Relaxed structures from a DFT study of the Ta-terminated rock-salt TaN(111) / CsCl-type NiAl(110) junction

They can include metastable forms and reference structures, such as a clean host or a free molecule. Learned potentials proposed many of the starting structures, and made any amorphous part.

The stack (Al40N44Ni40Ta44), relaxed in r2SCAN under constraints:
168
Lattice="8.1626 0 0 0.2938 11.3244 0 0 0 33" pbc="T T F"
N 1.582 0.407 6.5
N 6.803 1.437 6.5
N 3.861 2.466 6.5
N 0.92 3.496 6.5
N 6.141 4.525 6.5
N 3.199 5.555 6.5
N 0.258 6.584 6.5
N 5.479 7.614 6.5
N 2.537 8.643 6.5
N 7.758 9.673 6.5
N 4.817 10.702 6.5
Ta 3.342 0.742 7.765
Ta 0.4 1.772 7.765
Ta 5.621 2.801 7.765
Ta 2.68 3.831 7.765
Ta 7.901 4.86 7.765
Ta 4.959 5.89 7.765
Ta 2.018 6.919 7.765
Ta 7.239 7.949 7.765
Ta 4.297 8.978 7.765
Ta 1.356 10.008 7.765
Ta 6.577 11.037 7.765
N 8.044 0.048 9.03
N 5.102 1.077 9.03
N 2.16 2.107 9.03
N 7.382 3.136 9.03
N 4.44 4.166 9.03
N 1.499 5.195 9.03
N 6.72 6.225 9.03
N 3.778 7.254 9.03
N 0.837 8.284 9.03
N 6.058 9.313 9.03
N 3.116 10.343 9.03
Ta 1.641 0.383 10.295
Ta 6.862 1.413 10.295
Ta 3.921 2.442 10.295
Ta 0.979 3.472 10.295
Ta 6.2 4.501 10.295
Ta 3.259 5.531 10.295
Ta 0.317 6.56 10.295
Ta 5.538 7.59 10.295
Ta 2.597 8.619 10.295
Ta 7.818 9.649 10.295
Ta 4.876 10.678 10.295
N 3.401 0.718 11.56
N 0.46 1.748 11.56
N 5.681 2.777 11.56
N 2.739 3.807 11.56
N 7.961 4.836 11.56
N 5.019 5.866 11.56
N 2.077 6.895 11.56
N 7.299 7.925 11.56
N 4.357 8.954 11.56
N 1.416 9.984 11.56
N 6.637 11.013 11.56
Ta 8.103 0.024 12.826
Ta 5.162 1.053 12.826
Ta 2.22 2.083 12.826
Ta 7.441 3.112 12.826
Ta 4.5 4.142 12.826
Ta 1.558 5.171 12.826
Ta 6.779 6.201 12.826
Ta 3.838 7.23 12.826
Ta 0.896 8.26 12.826
Ta 6.117 9.289 12.826
Ta 3.176 10.319 12.826
N 6.966 1.396 14.025
N 7.853 9.688 14.045
N 1.672 0.355 14.084
N 4.026 2.45 14.085
N 1.021 3.417 14.056
N 6.191 4.553 14.101
N 3.402 5.441 14.141
N 0.252 6.572 14.09
N 5.541 7.475 14.119
N 2.669 8.627 14.073
N 4.98 10.587 14.05
Ta 2.09 6.831 15.127
Ta 3.486 0.661 15.197
Ta 5.803 2.775 15.301
Ta 2.751 3.655 15.336
Ta 8.022 4.799 15.263
Ta 7.273 8.014 15.277
Ta 4.378 8.947 15.333
Ta 1.415 9.951 15.292
Ta 6.677 11.087 15.306
Ta 0.527 1.706 15.358
Ta 5.048 5.842 15.621
Ni 0.682 0.004 17.448
Ni 4.848 0.064 17.449
Ni 1.043 5.765 17.369
Ni 1.047 8.383 17.374
Ni 0.828 3.188 17.462
Al 6.903 1.507 17.596
Al 2.654 1.59 17.582
Ni 4.728 2.899 17.554
Al 6.822 4.265 17.649
Al 3.182 7.204 17.598
Ni 5.262 8.468 17.622
Al 7.228 9.837 17.63
Al 3.091 10.019 17.561
Al 7.106 6.933 17.712
Al 2.981 4.472 17.828
Ni 5.011 5.75 18.074
Ni 2.798 0.064 19.599
Ni 6.883 0.067 19.602
Al 0.774 1.485 19.578
Al 4.864 1.461 19.599
Al 0.859 4.349 19.63
Al 0.963 7.137 19.594
Ni 3.011 8.597 19.643
Al 1.024 9.968 19.578
Al 5.108 9.99 19.603
Ni 2.849 2.858 19.672
Ni 6.975 2.892 19.672
Ni 7.115 8.536 19.672
Al 4.926 4.214 19.795
Ni 6.982 5.688 19.781
Ni 2.979 5.811 19.762
Al 5.038 7.24 19.812
Ni 0.75 0.062 21.685
Ni 4.839 0.064 21.67
Al 2.82 1.456 21.685
Al 6.915 1.467 21.677
Ni 4.891 2.835 21.735
Ni 0.839 2.874 21.672
Al 2.886 4.302 21.713
Al 6.989 4.283 21.733
Ni 0.898 5.737 21.653
Ni 4.967 5.726 21.748
Al 2.96 7.183 21.729
Al 7.064 7.152 21.729
Ni 0.948 8.58 21.656
Al 3.04 9.988 21.673
Al 7.135 9.989 21.679
Ni 5.057 8.62 21.751
Ni 2.781 0.063 23.729
Ni 6.862 0.063 23.729
Al 0.777 1.478 23.729
Al 4.859 1.478 23.729
Ni 2.855 2.894 23.729
Ni 6.936 2.894 23.729
Al 0.851 4.309 23.729
Al 4.932 4.309 23.729
Ni 2.928 5.725 23.729
Ni 7.009 5.725 23.729
Al 0.924 7.141 23.729
Al 5.005 7.141 23.729
Ni 3.001 8.556 23.729
Ni 7.083 8.556 23.729
Al 0.998 9.972 23.729
Al 5.079 9.972 23.729
Ni 0.741 0.063 25.761
Ni 4.822 0.063 25.761
Al 2.818 1.478 25.761
Al 6.899 1.478 25.761
Ni 0.814 2.894 25.761
Ni 4.895 2.894 25.761
Al 2.891 4.309 25.761
Al 6.973 4.309 25.761
Ni 0.887 5.725 25.761
Ni 4.969 5.725 25.761
Al 2.965 7.141 25.761
Al 7.046 7.141 25.761
Ni 0.961 8.556 25.761
Ni 5.042 8.556 25.761
Al 3.038 9.972 25.761
Al 7.12 9.972 25.761

The stack (Al39N44Ni39Ta44), relaxed in r2SCAN under constraints:
166
Lattice="8.1626 0 0 0.2938 11.3244 0 0 0 33" pbc="T T F"
N 1.582 0.407 6.5
N 6.803 1.437 6.5
N 3.861 2.466 6.5
N 0.92 3.496 6.5
N 6.141 4.525 6.5
N 3.199 5.555 6.5
N 0.258 6.584 6.5
N 5.479 7.614 6.5
N 2.537 8.643 6.5
N 7.758 9.673 6.5
N 4.817 10.702 6.5
Ta 3.342 0.742 7.765
Ta 0.4 1.772 7.765
Ta 5.621 2.801 7.765
Ta 2.68 3.831 7.765
Ta 7.901 4.86 7.765
Ta 4.959 5.89 7.765
Ta 2.018 6.919 7.765
Ta 7.239 7.949 7.765
Ta 4.297 8.978 7.765
Ta 1.356 10.008 7.765
Ta 6.577 11.037 7.765
N 8.044 0.048 9.03
N 5.102 1.077 9.03
N 2.16 2.107 9.03
N 7.382 3.136 9.03
N 4.44 4.166 9.03
N 1.499 5.195 9.03
N 6.72 6.225 9.03
N 3.778 7.254 9.03
N 0.837 8.284 9.03
N 6.058 9.313 9.03
N 3.116 10.343 9.03
Ta 1.641 0.383 10.295
Ta 6.862 1.413 10.295
Ta 3.921 2.442 10.295
Ta 0.979 3.472 10.295
Ta 6.2 4.501 10.295
Ta 3.259 5.531 10.295
Ta 0.317 6.56 10.295
Ta 5.538 7.59 10.295
Ta 2.597 8.619 10.295
Ta 7.818 9.649 10.295
Ta 4.876 10.678 10.295
N 3.401 0.718 11.56
N 0.46 1.748 11.56
N 5.681 2.777 11.56
N 2.739 3.807 11.56
N 7.961 4.836 11.56
N 5.019 5.866 11.56
N 2.077 6.895 11.56
N 7.299 7.925 11.56
N 4.357 8.954 11.56
N 1.416 9.984 11.56
N 6.637 11.013 11.56
Ta 8.103 0.024 12.826
Ta 5.162 1.053 12.826
Ta 2.22 2.083 12.826
Ta 7.441 3.112 12.826
Ta 4.5 4.142 12.826
Ta 1.558 5.171 12.826
Ta 6.779 6.201 12.826
Ta 3.838 7.23 12.826
Ta 0.896 8.26 12.826
Ta 6.117 9.289 12.826
Ta 3.176 10.319 12.826
N 1.671 0.323 14.042
N 7.903 9.678 14.017
N 6.857 1.493 14.083
N 4.029 2.418 14.086
N 0.976 3.499 14.06
N 3.439 5.446 14.134
N 0.287 6.51 14.113
N 5.606 7.433 14.093
N 2.611 8.663 14.064
N 4.969 10.651 14.068
N 6.24 4.44 14.157
Ta 2.133 6.839 15.132
Ta 3.421 0.615 15.234
Ta 0.521 1.734 15.234
Ta 4.417 8.888 15.189
Ta 2.749 3.707 15.311
Ta 7.333 8.013 15.251
Ta 6.696 11.091 15.281
Ta 8.025 4.799 15.43
Ta 1.417 9.978 15.358
Ta 5.661 2.783 15.537
Ta 5.148 5.811 15.532
Ni 1.269 8.211 17.279
Ni 5.157 0.149 17.438
Ni 1.245 0.378 17.367
Ni 1.068 3.108 17.406
Ni 1.554 5.586 17.361
Ni 5.649 8.534 17.403
Ni 6.654 4.159 17.503
Al 3.55 7.171 17.493
Al 3.387 10.044 17.469
Al 7.695 9.962 17.528
Al 7.224 1.626 17.566
Al 3.234 1.817 17.578
Al 3.937 4.426 17.612
Al 7.383 6.646 17.555
Ni 7.54 8.483 19.438
Al 1.463 9.99 19.436
Ni 3.257 0.143 19.467
Ni 7.314 0.119 19.502
Al 1.233 1.548 19.508
Al 5.314 1.554 19.527
Al 1.323 4.354 19.506
Al 1.407 7.127 19.464
Al 5.48 7.14 19.527
Ni 3.492 8.571 19.49
Al 5.554 9.997 19.465
Ni 3.333 3.002 19.638
Ni 7.437 2.962 19.613
Ni 3.394 5.737 19.594
Al 5.468 4.349 19.673
Ni 7.5 5.7 19.683
Ni 1.231 0.077 21.541
Ni 1.361 5.769 21.549
Ni 1.438 8.599 21.528
Al 3.516 10.005 21.524
Al 7.606 9.993 21.515
Ni 5.3 0.07 21.551
Al 3.296 1.495 21.57
Al 7.388 1.495 21.563
Ni 1.309 2.923 21.55
Ni 5.377 2.89 21.607
Al 7.456 4.327 21.636
Al 3.377 4.358 21.621
Ni 5.436 5.796 21.608
Al 3.437 7.194 21.564
Al 7.531 7.191 21.573
Ni 5.528 8.608 21.56
Ni 3.272 0.095 23.597
Ni 7.353 0.095 23.597
Al 1.268 1.51 23.597
Al 5.349 1.51 23.597
Ni 3.345 2.926 23.597
Ni 7.426 2.926 23.597
Al 1.341 4.341 23.597
Al 5.423 4.341 23.597
Ni 3.419 5.757 23.597
Ni 7.5 5.757 23.597
Al 1.415 7.173 23.597
Al 5.496 7.173 23.597
Ni 3.492 8.588 23.597
Ni 7.573 8.588 23.597
Al 1.488 10.004 23.597
Al 5.569 10.004 23.597
Ni 1.231 0.095 25.629
Ni 5.312 0.095 25.629
Al 3.308 1.51 25.629
Al 7.39 1.51 25.629
Ni 1.304 2.926 25.629
Ni 5.386 2.926 25.629
Al 3.382 4.341 25.629
Al 7.463 4.341 25.629
Ni 1.378 5.757 25.629
Ni 5.459 5.757 25.629
Al 3.455 7.173 25.629
Al 7.537 7.173 25.629
Ni 1.451 8.588 25.629
Ni 5.533 8.588 25.629
Al 3.529 10.004 25.629
Al 7.61 10.004 25.629

The stack (Al39N44Ni39Ta44), relaxed in r2SCAN under constraints:
166
Lattice="8.1626 0 0 0.2938 11.3244 0 0 0 33" pbc="T T F"
N 1.582 0.407 6.5
N 6.803 1.437 6.5
N 3.861 2.466 6.5
N 0.92 3.496 6.5
N 6.141 4.525 6.5
N 3.199 5.555 6.5
N 0.258 6.584 6.5
N 5.479 7.614 6.5
N 2.537 8.643 6.5
N 7.758 9.673 6.5
N 4.817 10.702 6.5
Ta 3.342 0.742 7.765
Ta 0.4 1.772 7.765
Ta 5.621 2.801 7.765
Ta 2.68 3.831 7.765
Ta 7.901 4.86 7.765
Ta 4.959 5.89 7.765
Ta 2.018 6.919 7.765
Ta 7.239 7.949 7.765
Ta 4.297 8.978 7.765
Ta 1.356 10.008 7.765
Ta 6.577 11.037 7.765
N 8.044 0.048 9.03
N 5.102 1.077 9.03
N 2.16 2.107 9.03
N 7.382 3.136 9.03
N 4.44 4.166 9.03
N 1.499 5.195 9.03
N 6.72 6.225 9.03
N 3.778 7.254 9.03
N 0.837 8.284 9.03
N 6.058 9.313 9.03
N 3.116 10.343 9.03
Ta 1.641 0.383 10.295
Ta 6.862 1.413 10.295
Ta 3.921 2.442 10.295
Ta 0.979 3.472 10.295
Ta 6.2 4.501 10.295
Ta 3.259 5.531 10.295
Ta 0.317 6.56 10.295
Ta 5.538 7.59 10.295
Ta 2.597 8.619 10.295
Ta 7.818 9.649 10.295
Ta 4.876 10.678 10.295
N 3.401 0.718 11.56
N 0.46 1.748 11.56
N 5.681 2.777 11.56
N 2.739 3.807 11.56
N 7.961 4.836 11.56
N 5.019 5.866 11.56
N 2.077 6.895 11.56
N 7.299 7.925 11.56
N 4.357 8.954 11.56
N 1.416 9.984 11.56
N 6.637 11.013 11.56
Ta 8.103 0.024 12.826
Ta 5.162 1.053 12.826
Ta 2.22 2.083 12.826
Ta 7.441 3.112 12.826
Ta 4.5 4.142 12.826
Ta 1.558 5.171 12.826
Ta 6.779 6.201 12.826
Ta 3.838 7.23 12.826
Ta 0.896 8.26 12.826
Ta 6.117 9.289 12.826
Ta 3.176 10.319 12.826
N 2.694 8.651 14.015
N 4.911 10.63 14.047
N 1.657 0.423 14.054
N 6.954 1.403 14.104
N 3.986 2.419 14.054
N 0.994 3.412 14.134
N 3.227 5.551 14.102
N 0.379 6.386 14.096
N 5.536 7.636 14.073
N 7.887 9.633 14.073
N 6.391 4.41 14.155
Ta 5.079 5.798 15.14
Ta 3.452 0.699 15.241
Ta 2.082 7.021 15.247
Ta 7.35 7.851 15.187
Ta 2.837 3.793 15.289
Ta 1.455 10.036 15.277
Ta 6.65 10.928 15.281
Ta 5.713 2.7 15.395
Ta 4.37 8.973 15.37
Ta 0.46 1.694 15.513
Ta 8.106 4.741 15.558
Ni 4.293 7.205 17.295
Ni 4.03 2.012 17.416
Ni 4.459 4.502 17.35
Ni 0.397 7.482 17.423
Ni 4.607 10.709 17.36
Ni 6.993 3.462 17.478
Al 6.495 6.005 17.508
Al 2.465 8.891 17.535
Al 6.328 8.96 17.478
Ni 8.375 10.407 17.453
Al 2.02 0.433 17.575
Al 6.338 0.945 17.588
Al 1.667 3.147 17.624
Al 2.281 5.779 17.576
Al 4.396 8.938 19.438
Ni 6.47 10.428 19.444
Al 4.147 0.483 19.51
Al 4.228 3.28 19.51
Al 0.228 6.06 19.514
Al 4.315 6.067 19.477
Ni 2.292 7.451 19.48
Ni 6.404 7.489 19.469
Al 0.292 8.928 19.479
Ni 2.357 10.353 19.545
Al 0.07 0.468 19.56
Ni 2.153 1.882 19.622
Al 8.233 3.266 19.649
Ni 2.204 4.613 19.64
Ni 6.273 4.667 19.595
Ni 6.203 1.921 19.69
Ni 4.247 4.701 21.547
Ni 4.327 7.528 21.533
Al 2.333 8.921 21.541
Al 6.406 8.934 21.515
Ni 4.411 10.329 21.546
Al 2.115 0.421 21.584
Al 6.186 0.421 21.579
Ni 0.111 1.832 21.608
Ni 4.193 1.854 21.56
Al 2.175 3.263 21.629
Al 6.259 3.296 21.635
Ni 0.172 4.724 21.604
Al 2.258 6.114 21.575
Al 6.328 6.12 21.556
Ni 0.252 7.53 21.562
Ni 0.317 10.319 21.565
Al 0.065 0.44 23.601
Al 4.147 0.44 23.601
Ni 2.143 1.856 23.601
Ni 6.224 1.856 23.601
Al 0.139 3.271 23.601
Al 4.22 3.271 23.601
Ni 2.216 4.687 23.601
Ni 6.297 4.687 23.601
Al 0.212 6.103 23.601
Al 4.293 6.103 23.601
Ni 2.289 7.518 23.601
Ni 6.371 7.518 23.601
Al 0.286 8.934 23.601
Al 4.367 8.934 23.601
Ni 2.363 10.349 23.601
Ni 6.444 10.349 23.601
Al 2.106 0.44 25.633
Al 6.187 0.44 25.633
Ni 0.102 1.856 25.633
Ni 4.183 1.856 25.633
Al 2.179 3.271 25.633
Al 6.261 3.271 25.633
Ni 0.175 4.687 25.633
Ni 4.257 4.687 25.633
Al 2.253 6.103 25.633
Al 6.334 6.103 25.633
Ni 0.249 7.518 25.633
Ni 4.33 7.518 25.633
Al 2.326 8.934 25.633
Al 6.408 8.934 25.633
Ni 0.322 10.349 25.633
Ni 4.404 10.349 25.633
